First-principles data

Gd₅Pt₂Sb (space group I4/mcm) by r²SCAN -> density 10.13 g/cm³, energy above competing phases 8 meV/atom, cohesive energy 5.29 eV/atom, states at Fermi level 0.87 per eV per atom
CdO₃Sn (space group Pnma) by r²SCAN -> density 7.65 g/cm³, energy above competing phases 9 meV/atom, cohesive energy 4.21 eV/atom [observed: density 7.615 g/cm³ (perovskite type, X-ray cell volume)]
BaHInSi (space group R3m) by r²SCAN+rVV10 -> density 4.90 g/cm³, energy above competing phases 46 meV/atom, cohesive energy 3.46 eV/atom, states at Fermi level 0.02 per eV per atom
Li4Ba3As4 (space group Immm) by r²SCAN+rVV10 -> density 4.65 g/cm³, energy above competing phases -7 meV/atom, cohesive energy 3.44 eV/atom
Ga₂Ir₃K (space group P6/mmm) by r²SCAN -> density 11.84 g/cm³, cohesive energy 4.76 eV/atom, states at Fermi level 0.68 per eV per atom
F₄HRh (space group P2₁/c) by r²SCAN -> density 4.53 g/cm³, energy above competing phases 17 meV/atom, cohesive energy 3.62 eV/atom
orthorhombic perovskite LaO₃Sc by r²SCAN+rVV10 -> density 5.83 g/cm³, energy above competing phases -72 meV/atom, cohesive energy 7.30 eV/atom [observed: density 5.786 g/cm³ (perovskite, from unit-cell volume)]
Cl₄N₃Na₅ (space group R-3m) by r²SCAN -> density 2.09 g/cm³, energy above competing phases 8 meV/atom, cohesive energy 3.51 eV/atom
AsHf₂PV₂ (space group Cmmm) by r²SCAN -> density 10.02 g/cm³, energy above competing phases 33 meV/atom, cohesive energy 5.72 eV/atom, states at Fermi level 0.56 per eV per atom
Ba₂LaNbO₆ (space group P2₁/c) by r²SCAN -> density 6.18 g/cm³, cohesive energy 6.44 eV/atom
Al₆Tb₂Th (space group P6/mmm) by r²SCAN -> density 6.07 g/cm³, energy above competing phases 30 meV/atom, states at Fermi level 0.32 per eV per atom
ScRuP (space group P-62m) by r²SCAN -> density 6.58 g/cm³, energy above competing phases -163 meV/atom, cohesive energy 5.86 eV/atom, states at Fermi level 0.30 per eV per atom
ClGeN (space group P4/nmm) by r²SCAN+D4 -> density 3.63 g/cm³, energy above competing phases 212 meV/atom
BeO₃Si (space group Aem2) by PBEsol -> density 2.67 g/cm³
In₄Ni₂Tm₃ (space group P-62m) by r²SCAN -> density 9.40 g/cm³, energy above competing phases 118 meV/atom, states at Fermi level 0.32 per eV per atom
BaNH (space group Cmcm) by r²SCAN+rVV10 -> density 4.73 g/cm³, energy above competing phases -85 meV/atom, cohesive energy 3.91 eV/atom
Sc2Ni2In (space group P4/mbm) by r²SCAN -> density 6.34 g/cm³, energy above competing phases 14 meV/atom, cohesive energy 4.48 eV/atom, states at Fermi level 0.52 per eV per atom
BaLaSSn (space group Cmcm) by r²SCAN -> density 5.41 g/cm³, energy above competing phases 21 meV/atom, cohesive energy 4.70 eV/atom, states at Fermi level 0.61 per eV per atom
KIr2P2 (space group I4/mmm) by PBE -> density 7.78 g/cm³, energy above competing phases -189 meV/atom, cohesive energy 5.15 eV/atom, states at Fermi level 0.24 per eV per atom
AsGaO₄ (space group P-42₁m) by r²SCAN -> density 6.09 g/cm³, energy above competing phases 41 meV/atom, cohesive energy 4.45 eV/atom [observed: AsGaO4 (hexagonal, P3121): density 4.2 g/cm³ (calculated from X-ray cell)]
Pb3NiF4 (space group P-43m) by r²SCAN+U -> density 8.54 g/cm³, energy above competing phases 552 meV/atom, states at Fermi level 0.20 per eV per atom
Li3AlSe3 (space group P1) by r²SCAN -> density 3.20 g/cm³, energy above competing phases 30 meV/atom, cohesive energy 3.58 eV/atom
Hf₃N₄ (space group C2/m) by r²SCAN -> density 10.69 g/cm³, energy above competing phases -86 meV/atom, cohesive energy 7.34 eV/atom [observed: Hf3N4 (cubic (c-Hf3N4), I-43d): density 13.06 g/cm³]
Cs₂F₆Pt (space group Fm-3m) by r²SCAN -> density 5.18 g/cm³, energy above competing phases -70 meV/atom, cohesive energy 3.75 eV/atom